We ran DD-RSH-CAM on Mg in an interstitial position (Mg<sub>i</sub>) in 2H-tungsten diselenide [P6<sub>3</sub>/mmc, hexagonal] and found that its d<sub>min</sub>(Mg–Se), q = +2 is 2.59 Å.